Q: What does rSCAN give for MoSi2-type AlAu₂ in I4/mmm, tetragonal (biaxial ε∥ = +1%, (001) plane)?
A: The density of states N(E) averaged over approximately EF ± 0.2 eV is 0.237 states/eV per atom and the mean magnitude of the group velocity on the Fermi surface is 12.02 10⁵ m/s.

Q: What does HSE06 give for RuTa₃ in Pm-3n, cubic?
A: The density of states N(E) averaged over approximately EF ± 0.2 eV is 0.478 states/eV per atom.

Task: estimate the HSE06 result for Al₂Hf₆Pt in P-62m, hexagonal (biaxial ε∥ = -2%, (11-20) plane).
Answer: density of states N(E) averaged over approximately EF ± 0.2 eV 0.549 states/eV per atom, E_strained − E_unstrained 11.96 meV/atom and mean in-plane stress (negative in compression) -4.898 GPa

Q: What does r²SCAN+rVV10 give for TaAu4 in I4/m?
A: The density of states N(E) averaged over approximately EF ± 0.2 eV is 0.642 states/eV per atom.

Q: What does rev-vdW-DF2 give for YCl (yttrium monochloride) in R-3m, rhombohedral (remark: doubtful: a missing or small moment may come from starting with too little spin, or none)?
A: The density of states N(E) averaged over approximately EF ± 0.2 eV is 1.853 states/eV per atom and the mean magnitude of the group velocity on the Fermi surface is 0.770 10⁵ m/s.

Task: estimate the LDA (VWN) result for CMgNi₂Ru in P4/mmm, tetragonal.
Answer: density of states N(E) averaged over approximately EF ± 0.2 eV 0.286 states/eV per atom

Task: estimate the HSE06 result for Hf4Fe in I4/m (at 6 GPa).
Answer: density of states N(E) averaged over approximately EF ± 0.2 eV 0.770 states/eV per atom and largest atomic spin magnetic moment 1.662 μ_B

Task: estimate the GGA-PBEsol result for CNTiZr in R3m, rhombohedral.
Answer: density of states N(E) averaged over approximately EF ± 0.2 eV 0.299 states/eV per atom, mean magnitude of the group velocity on the Fermi surface 6.667 10⁵ m/s, Drude plasma energy ħω_p averaged over directions 6.085 eV, ħω_p,ab 5.986 eV, Drude plasma energy ħω_p along the c axis 6.278 eV and ⟨ρλ⟩ (orientational average) 9.705 10⁻¹⁶ Ω m²

Q: What does HISS give for Cu₂NiO₂ in R-3m, rhombohedral (remark: doubtful: it relaxed to a cell whose proportions differ from the given one's by over 8%)?
A: The density of states N(E) averaged over approximately EF ± 0.2 eV is 0.165 states/eV per atom, the spin polarization near the Fermi level is 81.21 % and the largest atomic spin magnetic moment is 1.729 μ_B.

Task: estimate the GGA-PBEsol result for ordered Sn₀.₅Ge₀.₅ in P-6m2, hexagonal.
Answer: density of states N(E) averaged over approximately EF ± 0.2 eV 0.051 states/eV per atom

Task: estimate the r²SCAN result for GeMgZn in F-43m, cubic.
Answer: density of states N(E) averaged over approximately EF ± 0.2 eV 0.146 states/eV per atom, Drude plasma energy ħω_p averaged over directions 3.689 eV and ⟨ρλ⟩ (orientational average) 30.35 10⁻¹⁶ Ω m²

Q: What does r²SCAN-L give for LaAl2Si2 in P-3m1 (+2% biaxial strain in the (0001) plane)?
A: The density of states N(E) averaged over approximately EF ± 0.2 eV is 0.375 states/eV per atom, the E_strained − E_unstrained is 5.158 meV/atom and the mean in-plane stress (negative in compression) is 2.295 GPa.

Q: What does SOGGA give for Ga₂IrRuY in I-4m2, tetragonal?
A: The density of states N(E) averaged over approximately EF ± 0.2 eV is 0.542 states/eV per atom.

Task: estimate the BEEF-vdW result for Ta2W3Ru2 in R-3m.
Answer: density of states N(E) averaged over approximately EF ± 0.2 eV 0.896 states/eV per atom

Task: estimate the r²SCAN result for MoN₄V₃ in P-6m2, hexagonal.
Answer: density of states N(E) averaged over approximately EF ± 0.2 eV 0.310 states/eV per atom

Task: estimate the LDA result for Zn2Sn in Fm-3m.
Answer: density of states N(E) averaged over approximately EF ± 0.2 eV 0.262 states/eV per atom, mean magnitude of the group velocity on the Fermi surface 11.52 10⁵ m/s, single-crystal elastic constant C11 60.90 GPa, single-crystal elastic constant C12 64.49 GPa and single-crystal elastic constant C44 1.34 GPa